{"formula": "Cs2TeBrF6", "sg": "Fm-3m", "xc": "PET-MAD-S 1.6 (machine-learned potential)", "C11 [GPa]": 25.93, "C12 [GPa]": 10.20, "C44 [GPa]": -0.54}
{"formula": "Ru2PbBaO6", "sg": "P42/mcm", "xc": "PBEsol", "near-Fermi-level density of states (DOS, window half-width ≈ 0.4 eV) [states/eV per atom]": 0.602, "spin polarisation in the vicinity of the Fermi level [%]": -9.71, "largest local magnetic moment (spin contribution) [μ_B]": 1.025, "ΔE vs. I-42m order [meV/atom]": 3.780}
{"formula": "Sn6ZnFe2Ca2", "sg": "Cmcm", "xc": "PBE", "E_form [eV per atom]": -0.2}
{"formula": "CdGeSe3", "case": "sheet", "xc": "PBE", "calculated energy band gap [eV]": 0.0}